Computed values

At the r²SCAN+rVV10 shifted to the HSE06 gap level, C₃₀H₂₄Cl₂CuN₄O₂ in P1̄ shows a principal refractive index at 589 nm (34° from a) of 1.73, an index of refraction at 589 nm for light polarized 31° from the c-axis of 1.93 and a principal refractive index at 589 nm (56° from a) of 2.03.

At the r²SCAN shifted to the HSE06 gap level, Ca₂NbN₃ in Cmce shows an a-axis refractive index at 589 nm of 2.55, a refractive index n_b at 589 nm of 2.60 and a refractive index at 589 nm for light polarized along c of 2.66.

At the r²SCAN shifted to the HSE06 gap level, K3ScNb2O8 in P-3m1 shows an ordinary refractive index at 589 nm of 1.82 and a refractive index at 589 nm for light polarized along c of 1.90.

According to r²SCAN+U shifted to the HSE06 gap, iron(II) ultraphosphate in P1̄ has a refractive index for 589 nm light polarised at an angle of 33° to the b-axis of 1.61, an index of refraction at 589 nm for light polarized 19° from the c-axis of 1.62 and a principal refractive index at 589 nm (54° from a) of 1.63.

At the r²SCAN+rVV10 shifted to the HSE06 gap level, NaCd₂Cl₅ in Cmcm shows an a-axis refractive index at 589 nm of 1.76, a refractive index n_b at 589 nm of 1.76 and a refractive index at 589 nm for light polarized along c of 1.78.

At the r²SCAN shifted to the HSE06 gap level, CuZnF₄ in I4̄ shows an ordinary refractive index at 589 nm of 1.47 and a refractive index at 589 nm for light polarized along c of 1.40.

At the r²SCAN shifted to the HSE06 gap level, CsPr(SeO4)2 in P-3 shows an ordinary refractive index at 589 nm of 1.62 and a refractive index at 589 nm for light polarized along c of 1.65.

According to r²SCAN shifted to the HSE06 gap with spin–orbit coupling, Pb₂BrF₃ in C2/m has a n (λ = 589 nm, E nearly ⊥ ab) of 2.04, a refractive index n_b at 589 nm of 2.12 and a principal refractive index at 589 nm (8° from a) of 2.15.

According to r²SCAN+rVV10 shifted to the HSE06 gap, CdPtCl6 in P-31c has an ordinary refractive index at 589 nm of 2.15 and a refractive index at 589 nm for light polarized along c of 2.13.

At the r²SCAN+rVV10 shifted to the HSE06 gap level, NaTlOsCl₆ in C2 shows a refractive index n_b at 589 nm of 2.07, a principal refractive index at 589 nm (5° from a) of 2.15 and a n (λ = 589 nm, E nearly ⊥ ab) of 2.29.

According to r²SCAN shifted to the HSE06 gap, Ba₄GaSbO₈ in Cmmm has an a-axis refractive index at 589 nm of 1.98, a refractive index n_b at 589 nm of 2.01 and a refractive index at 589 nm for light polarized along c of 1.98.

At the r²SCAN+rVV10 shifted to the HSE06 gap level, Cs₃Tl₃PbBr₈ in R3̄m shows an ordinary refractive index at 589 nm of 1.93 and a refractive index at 589 nm for light polarized along c of 1.91.